Calculated properties

Crystal  Symmetry  Case  Theory  Remark  Result
YFeNi  Imma  -  r2SCAN  -  number of 4d electrons per yttrium atom in filled states 2.4; centre of gravity of the occupied Y 4d states with respect to the Fermi energy -2.40 eV; number of 3d electrons per iron atom in filled states 6.7; centre of gravity of the occupied Fe 3d states with respect to the Fermi energy -2.72 eV; number of 3d electrons per nickel atom in filled states 8.8; centre of gravity of the occupied Ni 3d states with respect to the Fermi energy -2.31 eV
MgHf2  I4/mmm  -  r2SCAN  -  interband imaginary permittivity ε″ at 0.5 eV 34; interband imaginary permittivity ε″ at 0.75 eV 39; interband imaginary permittivity ε″ at 1 eV 38; interband imaginary permittivity ε″ at 1.25 eV 32; interband imaginary permittivity ε″ at 1.5 eV 28; interband imaginary permittivity ε″ at 2 eV 26
BiHgCl3  P-1  -  r2SCAN+rVV10  -  volume per atom 26.8 Å³/atom
ScZr2Al6  P6/mmm  -  r2SCAN  -  number of 3d electrons per scandium atom in filled states 2.0; centre of gravity of the occupied Sc 3d states with respect to the Fermi energy -1.98 eV; number of 4d electrons per zirconium atom in filled states 3.3; centre of gravity of the occupied Zr 4d states with respect to the Fermi energy -2.34 eV; number of 3p electrons per aluminum atom in filled states 2.3; centre of gravity of the occupied Al 3p states with respect to the Fermi energy -3.58 eV
MgZr2As2  P4/mbm  -  r2SCAN  -  avg. Bader charge (Mg) 1.24 e; avg. Bader charge (Zr) 1.30 e; avg. Bader charge (As) -1.92 e
CsSm2CuSe4  Cmcm  -  HSE06  4f levels left out  calculated band-gap energy 1.62 eV
BaSrNi2  Amm2  -  r2SCAN  -  NN Ni–Ni separation 2.29 Å; closest Sr–Ni contact distance 2.97 Å; closest Ba–Ni contact distance 3.09 Å
TiAgAl  Imma  -  r2SCAN  -  main component Vzz of the EFG tensor at Ti -0.56 ×10²¹ V/m²; titanium electric field gradient (EFG) asymmetry parameter 0.98; magnitude of the Ti quadrupole coupling constant 3.37 MHz; maximum titanium nuclear quadrupole resonance (NQR) frequency 0.648 MHz; main component Vzz of the EFG tensor at Ag -3.81 ×10²¹ V/m²; silver electric field gradient (EFG) asymmetry parameter 0.94
CuTi6N4  Cmcm  -  r2SCAN  -  mean Bader atomic volume of copper 20.0 Å^3; mean Bader atomic volume of titanium 9.3 Å^3; mean Bader atomic volume of nitrogen 11.5 Å^3
Mg2Ru2Sn  P4/mbm  119Sn Mössbauer spectrum  r2SCAN  -  Sn IS vs. CaSnO3 or SnO2 1.72 mm/s; ΔEQ(Sn) -2.73 mm/s; main component Vzz of the EFG tensor at Sn 32.9 ×10²¹ V/m²; tin electric field gradient (EFG) asymmetry parameter 0.00
MgHfP2  R-3m  -  r2SCAN  -  closest Hf–P contact distance 2.63 Å; closest Mg–P contact distance 2.68 Å
Cs3Li2NpBr9  P-3m1  -  r2SCAN+rVV10 shifted to the HSE06 gap  -  calculated absorption onset energy minus bandgap 0.40 eV; lowest photon energy with direct absorption coefficient α_dir ≥ 10 μm⁻¹ 4.78 eV; α_direct at λ = 589 nm 0.00 per μm; η_max of an ideal 0.5 μm thick solar cell (direct transitions only) 8.0 %
Th2Co2Au  Cmmm  -  r2SCAN  -  spectral width of the hyperbolic regime 0.00 eV; mean imaginary dielectric constant ε₂ due to interband transitions at wavelengths of 800 to 2500 nm 42
YbWN3  C2/c  -  r2SCAN  -  electron effective mass at 5° from the a axis 14 mₑ; electron effective mass along [010] 19 mₑ; me* (5° from c*) 42 mₑ
Eu2O2S  P-3m1  -  r2SCAN  -  maximum ρλ over the transport axes 74.6 ×10⁻¹⁶ Ω m²; charge-current spin polarization Pj 100 %
L10 MnGa  -  -  r2SCAN  -  mean imaginary dielectric constant ε₂ due to interband transitions at wavelengths of 800 to 2500 nm 36